DFT results

## amorphous Al₂O₃ with 7.2 OH/nm², reaction O-H* + MoCl5 → O-MoCl4* + HCl at a full inhibitor layer of trichloro(propyl)silane (bound by Si(nPr)Cl3 + H* → SiC3H7Cl2* + HCl; 2.7 per nm²), 1.11 nm² cell, gas at 10 Pa
transition-state theory on optB88-vdW//r²SCAN+rVV10 results
remark: not checked against measurements; one patch of a glass that a learned potential made; the slab has a lower form; with estimated vibrations
log10 of the net rate per site in s⁻¹ at 250 °C, ignoring competing reactions: -4.5
log10 of the net rate per site in s⁻¹ at 400 °C, ignoring competing reactions: -3.7
log10 of the net rate per site in s⁻¹ at 550 °C, ignoring competing reactions: -3.2

## MeSO3H adsorbed on amorphous SiO2 with 4.1 OH per nm², coverage 0.69 per nm², intact
r²SCAN+rVV10 results
remark: this method missed its lab check; distant slab atoms move, so it may depend on the cell's size; one small patch, and a learned potential made the glass; the surface is metastable, as it has a lower form
adsorption energy E_ads (negative = exothermic): -1.20 eV